* Rb4SSe (space group #166), lattice parameters set to Cs4SSe values: r2SCAN ⟨dNN⟩ 3.563 Å, avg. 1NN shell distance (Rb site) 3.821 Å
* Rb2CdBr4 (space group I4/mmm), on the lattice of Rb2CrBr4: r2SCAN ⟨dNN⟩ 2.865 Å, average distance from the Cd site to its 6 nearest neighbors 2.695 Å
* 3R-tungsten disulfide, (0001) plane strained biaxially by +2.4%, remaining dimensions unchanged: rev-vdW-DF2 ⟨dNN⟩ 2.435 Å, minimum distance from W to its nearest neighbors 2.434 Å, maximum first-shell bond length around tungsten 2.435 Å
* zirconium monogermanide (ZrGe) (space group #63), lattice parameters set to ZrSi values: r2SCAN ⟨dNN⟩ 2.616 Å, average distance from the Ge site to its 9 nearest neighbors 2.733 Å
* Al2Ga2Se3Te3 (space group #8), lattice parameters set to Ga2Al2Te3S3 values: rVV10 ⟨dNN⟩ 2.501 Å, avg. 1NN shell distance (Se site) 2.549 Å
* AgAu6Li (space group #65), uniaxial strain ∥ [010]: +1.5%, transverse dimensions constant: r2SCAN ⟨dNN⟩ 2.847 Å, minimum distance from Ag to its nearest neighbors 2.862 Å, maximum first-shell bond length around silver 2.928 Å
* Ta2PtCu3 (space group R-3m), on the lattice of Ta2PtAl3: r2SCAN ⟨dNN⟩ 2.648 Å, average distance from the Cu site to its 6 nearest neighbors 2.551 Å
* cubic barium fluoride (space group #225), (001) plane strained biaxially by -3%, remaining dimensions unchanged: PBEsol ⟨dNN⟩ 2.602 Å, minimum distance from F to its nearest neighbors 2.602 Å, maximum first-shell bond length around fluorine 2.602 Å
* rock-salt SrO (space group Fm-3m), +1.2% shear strain between [001] and [110]: r2SCAN ⟨dNN⟩ 2.585 Å, minimum distance from Sr to its nearest neighbors 2.585 Å, maximum first-shell bond length around strontium 2.585 Å
* In3NiPd2 (space group #164), lattice parameters set to Pd2PtIn3 values: r2SCAN ⟨dNN⟩ 2.815 Å, average distance from the Ni site to its 8 nearest neighbors 2.822 Å
* As3Ga7P4 (space group #160), lattice parameters set to Al7P4As3 values: r2SCAN ⟨dNN⟩ 2.388 Å, average distance from the Ga site to its 4 nearest neighbors 2.409 Å
* RaSe2 (space group #15), lattice parameters set to RaS2 values: r2SCAN ⟨dNN⟩ 2.680 Å, avg. 1NN shell distance (Se site) 2.400 Å